Calculated properties

Q: What does DFT (PBEsol) give for a neutral Zn vacancy (VZn) (site 1 of 3) in Mg₂CdZn₃Te₆ (P3m1) (calculated in a cell of 36 atoms)?
A: The mean radial displacement of the defect's first coordination shell (positive outward) is -0.132 angstrom and the largest atomic shift in the host crystal is 0.342 angstrom.

Q: What does PBE+D3(BJ) give for a neutral Se-on-Te antisite in Al2TeSe (R3m) (52-atom cell)?
A: The mean radial displacement of the defect's first coordination shell (positive outward) is -0.091 angstrom and the largest atomic shift in the host crystal is 0.107 angstrom.

Task: estimate the DFT (r2SCAN) result for a neutral Si vacancy (VSi) (next to 4 Si) in ordered Sn₀.₂₅Si₀.₇₅ (R3̄m) (calculated in a cell of 32 atoms).
Answer: mean radial displacement of the defect's first coordination shell (positive outward) -0.021 angstrom and largest atomic shift in the host crystal 0.305 angstrom

Q: What does DFT (r2SCAN) give for neutral Pt on the Zr site (PtZr) in ZrPtSi (Pnma) (calculated in a cell of 24 atoms)?
A: The mean radial displacement of the defect's first coordination shell (positive outward) is -0.013 angstrom and the largest atomic shift in the host crystal is 0.078 angstrom.

Task: estimate the DFT (PBE) result for a neutral Si vacancy (VSi) (site 1 of 6) in ordered Ge₀.₄Si₀.₆ (Cm) (calculated in a cell of 30 atoms).
Answer: mean radial displacement of the defect's first coordination shell (positive outward) -0.285 angstrom and largest atomic shift in the host crystal 0.512 angstrom

Task: estimate the DFT (PBE) result for a neutral Sb-on-Ga antisite in GaAl2Sb3 (P3m1) (24-atom cell).
Answer: mean radial displacement of the defect's first coordination shell (positive outward) 0.239 angstrom and largest atomic shift in the host crystal 0.241 angstrom

Task: estimate the DFT (PBE) result for a neutral N vacancy (VN) (site 4 of 4) in GaAl₅N₆ (R3) (calculated in a cell of 48 atoms).
Answer: mean radial displacement of the defect's first coordination shell (positive outward) -0.032 angstrom and largest atomic shift in the host crystal 0.075 angstrom

Q: What does DFT (r2SCAN) give for a neutral Si vacancy (VSi) (site 4 of 4) in ordered W₀.₂₅Mo₀.₇₅Si₂ (C2/m) (calculated in a cell of 36 atoms)?
A: The mean radial displacement of the defect's first coordination shell (positive outward) is -0.004 angstrom and the largest atomic shift in the host crystal is 0.091 angstrom.

Task: estimate the DFT (PBE) result for a neutral Tl vacancy (VTl) in TlI (Fm3̄m) (calculated in a cell of 32 atoms).
Answer: mean radial displacement of the defect's first coordination shell (positive outward) 0.054 angstrom and largest atomic shift in the host crystal 0.080 angstrom

Q: What does DFT (r2SCAN) give for neutral Ga on the Al site (GaAl) (site 2 of 2) in GaAl₂N₃ (Cmc2₁) (calculated in a cell of 48 atoms)?
A: The mean radial displacement of the defect's first coordination shell (positive outward) is 0.049 angstrom and the largest atomic shift in the host crystal is 0.054 angstrom.

Task: estimate the DFT (PBE) result for a neutral Se vacancy (VSe) in rock-salt PbSe (calculated in a cell of 32 atoms).
Answer: mean radial displacement of the defect's first coordination shell (positive outward) -0.064 angstrom and largest atomic shift in the host crystal 0.064 angstrom

Q: What does DFT (r2SCAN) give for neutral C on the Ge site (CGe) (site 3 of 7) in Ge₇C (P3m1) (calculated in a cell of 32 atoms)?
A: The mean radial displacement of the defect's first coordination shell (positive outward) is -0.293 angstrom and the largest atomic shift in the host crystal is 0.379 angstrom.

Q: What does DFT (r2SCAN) give for a neutral Cd vacancy (VCd) (site 1 of 2) in ordered Cd₀.₅Zn₀.₅S₀.₇₅Se₀.₂₅ (P3m1) (calculated in a cell of 32 atoms)?
A: The mean radial displacement of the defect's first coordination shell (positive outward) is -0.097 angstrom and the largest atomic shift in the host crystal is 0.150 angstrom.

Task: estimate the DFT (PBEsol) result for a neutral N vacancy (VN) (site 4 of 4) in SiGe₂N₄ (P2₁/m) (calculated in a cell of 28 atoms).
Answer: mean radial displacement of the defect's first coordination shell (positive outward) -0.099 angstrom and largest atomic shift in the host crystal 0.113 angstrom

Q: What does DFT (LDA) give for a neutral N vacancy (VN) in ordered Zr₀.₅Ti₀.₅N (R3̄m) (calculated in a cell of 28 atoms)?
A: The mean radial displacement of the defect's first coordination shell (positive outward) is 0.086 angstrom and the largest atomic shift in the host crystal is 0.121 angstrom.

Q: What does DFT (PBE) give for neutral Te on the Se site (TeSe) in Cd₃Zn₃TeS₂Se₃ (P31m) (calculated in a cell of 36 atoms)?
A: The mean radial displacement of the defect's first coordination shell (positive outward) is 0.128 angstrom and the largest atomic shift in the host crystal is 0.158 angstrom.

Q: What does DFT (PBE) give for a neutral Re vacancy (VRe) in ordered NaReAs₀.₅P₀.₅ (P4mm) (+3% biaxial strain in the (001) plane, 24-atom supercell)?
A: The mean radial displacement of the defect's first coordination shell (positive outward) is -0.006 angstrom and the largest atomic shift in the host crystal is 0.192 angstrom.

Q: What does DFT (PBEsol) give for a neutral C vacancy (site 3 of 4) in ZrTa7C8 (I4/mmm) (32-atom cell)?
A: The mean radial displacement of the defect's first coordination shell (positive outward) is 0.056 angstrom and the largest atomic shift in the host crystal is 0.060 angstrom.

Q: What does PBE+D3(BJ) give for a neutral W vacancy (VW) (next to 3 S and 3 Se) in ordered WS₁.₅Se₀.₅ (Pmn2₁) (calculated in a cell of 24 atoms)?
A: The mean radial displacement of the defect's first coordination shell (positive outward) is -0.016 angstrom and the largest atomic shift in the host crystal is 0.455 angstrom.

Q: What does DFT (PBE) give for a neutral Hf vacancy (VHf) (site 2 of 2) in ordered Hf₀.₆Ti₀.₄N (R3̄m) (calculated in a cell of 40 atoms)?
A: The mean radial displacement of the defect's first coordination shell (positive outward) is 0.078 angstrom and the largest atomic shift in the host crystal is 0.110 angstrom.

Q: What does DFT (PBEsol) give for a neutral Nb vacancy (VNb) in ordered Ba₀.₅Sr₀.₅NbO₃ (Fm3̄m) (calculated in a cell of 30 atoms)?
A: The mean radial displacement of the defect's first coordination shell (positive outward) is 0.143 angstrom and the largest atomic shift in the host crystal is 0.465 angstrom.

Task: estimate the DFT (PBEsol) result for a neutral O vacancy (next to 3 Al and 1 Cu) in Cu2GaAlO4 (P-3m1) (32-atom cell).
Answer: mean radial displacement of the defect's first coordination shell (positive outward) -0.100 angstrom and largest atomic shift in the host crystal 0.384 angstrom

Task: estimate the DFT (PBEsol) result for neutral vanadium on the Al site in AlVSe₄ (I4̄) (+1.2% biaxial strain in the (001) plane, 30-atom supercell).
Answer: mean radial displacement of the defect's first coordination shell (positive outward) -0.085 angstrom and largest atomic shift in the host crystal 0.136 angstrom

Task: estimate the DFT (PBEsol) result for a neutral Sc vacancy (VSc) (site 2 of 2) in ordered ScZnIn₀.₅Ga₀.₅O₄ (Cm) (calculated in a cell of 28 atoms).
Answer: mean radial displacement of the defect's first coordination shell (positive outward) 0.265 angstrom and largest atomic shift in the host crystal 0.723 angstrom